Simulation summary

According to PBEsol, Ga4AlN5 in I-4m2 (cell parameters taken from In4AlN5) has a minimum optical phonon frequency ω_min at the Γ point (imaginary modes negative) of 98.13 cm-1.
At the r2SCAN level, CsScC2S6 in R-3 (cell parameters taken from CsAlC2S6) shows a minimum optical phonon frequency ω_min at the Γ point (imaginary modes negative) of -47.73 cm-1, an average high-frequency dielectric constant of 5.050 and a zero-frequency electronic refractive index (directional average) of 2.247.
At the HISS level, MoWV4 in F-43m shows a minimum optical phonon frequency ω_min at the Γ point (imaginary modes negative) of 176.8 cm-1.
According to r2SCAN, Cd3Zn2S3Se2 in R3m has a minimum optical phonon frequency ω_min at the Γ point (imaginary modes negative) of 28.81 cm-1, a mean κ_lat (T = 300 K) of 8.732 W/m-K, an in-plane (⊥ c) lattice thermal conductivity at 300 K of 9.616 W/m-K and a κl,avg (300 K, no isotope scattering) of 9.078 W/m-K.